Calculated properties

Sr2Ti2As2OF2 (space group I4/mmm) by HSE06 => computed electronic band gap 0.00 eV
CaS2 (space group Immm) by GAM => computed electronic band gap 0.80 eV
intermetallic RhPd2Pt6 (space group Immm) by vdW-DF-C09 => computed electronic band gap 0.00 eV
barium calcium phosphide BaCa2P2 (space group P-3m1) by HISS => computed electronic band gap 2.41 eV
CoGaGe (space group F-43m), (110) surface, 7.9 Å film by HSE06 => computed electronic band gap 0.00 eV
tin telluride Sn2Te (space group P2_1/m) by HSE12s+SOC => computed electronic band gap 0.00 eV
Cs2IrClBr5 (space group I4mm), (100) surface, 3.7 Å thick film by PBEsol => computed electronic band gap 0.00 eV
intermetallic CaAu2In2 (space group I4/mmm), (100) surface, 8.6 Å thick film by r2SCAN => computed electronic band gap 0.00 eV